Simulation summary

the dissociation step *Al(CH<sub>3</sub>)<sub>3</sub>F → *Al(CH<sub>3</sub>)<sub>2</sub>F + *CH<sub>3</sub> on the (0001) facet of Ru was studied in r²SCAN+rVV10//rev-vdW-DF2 (remark: the same calculation in rev-vdW-DF2 missed its lab check; a bond is so stretched that an adsorbate may be little more than its pieces; a pose with a barely broken bond is lower; a reactant or product has no intact minimum), where its activation energy from the adsorbed reactant equals 0.02 eV.

Within rev-vdW-DF2, Co(cyclo[CCHCHCHCH]) adsorbed on Co/Si-terminated CoSi(100) precovered with 15.4 Si per nm² (1.17 nm² cell) (remark: the surface itself rearranges) is found to have a closest Co(ads)–Si(surf) contact of 2.30 angstrom, a closest C(ads)–Si(surf) contact of 1.93 angstrom, a longest Co-C bond length in the adsorbate of 2.13 angstrom and a longest C–C bond in the adsorbed species of 1.44 angstrom.

Within r²SCAN + Boltzmann transport with a constant mean free path, Y11Ni4In9 in Cmmm (r2SCAN structure, axes c < a < b) (remark: not checked against measurements) is found to have a transverse orbital magnetoresistance ratio averaged over three axes for field times mean free path of 100 T nm of 4.8 %, a transverse orbital magnetoresistance ratio averaged over three axes for field times mean free path of 1000 T nm of 100 %, an orbital Δρ<sub>∥</sub>/ρ<sub>0</sub> averaged over three axes at Bℓ = 100 T·nm of 2.1 % and an orbital Δρ<sub>∥</sub>/ρ<sub>0</sub> averaged over three axes at Bℓ = 1000 T·nm of 24 %.

Within B3LYP-D4/C-PCM with 12 explicit outer waters, [Zr(H<sub>2</sub>PO<sub>2</sub>)(OH)<sub>3</sub>(H<sub>2</sub>O)<sub>2</sub>](aq) (octahedral, singlet, ligand bound by 1 O; ligand, in any protonation state: hypophosphite) is found to have a Zr–O(ligand) distance (mean) of 2.132 angstrom, a Zr–O(H) bond length (avg.) of 2.024 angstrom, an average zirconium–water bond length of 2.290 angstrom, a n<sub>HB</sub> donated to outer-shell waters of 4 and a hydrogen-bond number N<sub>HB</sub> (donor: outer waters, acceptor: solute) of 5.